LaRhZn$_3$ in P2$_1$/m
functional: r2SCAN
real part of the relative permittivity at 633 nm: -1.2
imaginary dielectric function ε$_2$(633 nm): 22

ordered Cs$_{0.5}$Rb$_2$K$_{0.5}$Sb in P$\bar{6}$m2
functional: r²SCAN+rVV10
absolute value of the nuclear quadrupole coupling constant of potassium: 5.00 MHz
position of the highest-frequency peak in the potassium NQR spectrum: 2.50 MHz

Ca$_2$Pd$_6$SiP in Pmmn
functional: r2SCAN
volume-normalised absorption cross-section of a small spherical particle in water over 400–700 nm: 20 μm²/μm³
volume-normalised absorption cross-section of a small spherical particle in water over 700–1350 nm: 8.0 μm²/μm³

Y$_5$Bi$_4$As in I4/mmm
functional: r²SCAN+rVV10
incompressibility: 63 GPa

Ba$_5$SrTe$_6$ in C2/m
functional: r²SCAN+rVV10
DOS effective mass m$_d$* of the conduction band: 0.95 m_0
N$_C$ (300 K): 2.3e+19 cm^-3
splitting between the lowest and second-lowest conduction bands: 0.35 eV
effective mass of holes: 0.66 m_0
hole density-of-states effective mass: 1.5 m_0
valence-band effective DOS at room temperature: 4.6e+19 cm^-3

YNiPdSn in F$\bar{4}$3m
functional: r2SCAN
Y 4d contribution to N(E$_F$) in states per eV per Y atom: 0.50
Ni 3d contribution to N(E$_F$) in states per eV per Ni atom: 0.76
Pd 4d contribution to N(E$_F$) in states per eV per Pd atom: 0.30
Sn 5s contribution to N(E$_F$) in states per eV per Sn atom: 0.030
Sn 5p contribution to N(E$_F$) in states per eV per Sn atom: 0.49

La$_3$Pt$_8$Sb in R3m
functional: r2SCAN
CIE L*: 78
CIELAB a*: 0.00
color parameter b*: 0.00
C* value in CIELAB color space: 0.00

La$_2$IrGa$_2$ in C2/m
functional: r2SCAN
CIE L*: 75
CIELAB a*: 7
color parameter b*: 6
C* value in CIELAB color space: 9

CaCoF$_4$ in I4$_1$/a
functional: r²SCAN+U
magnetization M: 0.00 Bohr magnetons per atom

SrY$_3$Fe$_4$O$_{12}$ in Pm
functional: r²SCAN+U
remark: metallic, and in good metals electrons carry most of the heat
K/μ: 2.19
speed of sound (longitudinal): 7.22 km s⁻¹
transverse speed of sound: 3.84 km s⁻¹
mean sound speed: 4.30 km s⁻¹
Debye temperature: 569 K
κ$_{ph}$,min: 1.6 W m-1 K-1

Sr$_2$Pt in C2/m
functional: r²SCAN+rVV10
n(Pt 5d) per atom summed over filled states: 9.5
centre of gravity of the occupied Pt 5d states with respect to the Fermi energy: -2.84 eV

C$_{12}$H$_{13}$CuN$_3$O$_8$ in P$\bar{1}$
functional: r²SCAN+rVV10
magnetization M: 0.00 Bohr magnetons per atom